Calculated properties

Calculations on the conversion of adsorbed CH3NC(CH2)O and adsorbed oxygen into adsorbed CH3NC(CH)O and adsorbed OH on Ru(10-11) with RPBE//rev-vdW-DF2 yield a transition-state energy relative to the separately adsorbed reactants of 1.30 eV.

With rev-vdW-DF2, we obtain for MoF6_ads + AlH3_ads → MoF5_ads + AlH3F_ads over Mo(110) (remark: this method missed its lab check; an adsorbed state has a lower form, perhaps behind a barrier; only an estimate, as no saddle converged; a reactant or product has no intact minimum; further bonds break past the saddle) a transition-state energy relative to the separately adsorbed reactants of 1.44 eV.

Calculations on the reaction Ir(acac)3* + O* → Ir(acac)2* + CH3C(O)2CHC(CH3)O* on Ir(111) precovered with 5.0 O per nm² (1.61 nm² cell, acac: acetylacetonate) with optB88-vdW//rev-vdW-DF2 (remark: the same calculation in rev-vdW-DF2 missed its lab check on clean surfaces' barriers; the barrier may be too low, as DFT didn't follow the whole path; the path may rise further; only an estimate, as no saddle converged) yield a transition-state energy relative to the separately adsorbed reactants of 2.55 eV.

With RPBE//rev-vdW-DF2, we obtain for the conversion of adsorbed Rh(CH3)(PF3)2 and adsorbed hydrogen into adsorbed Rh(PF3)2 and adsorbed CH4 on Rh(211) (remark: the barrier may be far too high, as the path may not begin at the reactant's lowest pose) a transition-state energy relative to the separately adsorbed reactants of 0.90 eV.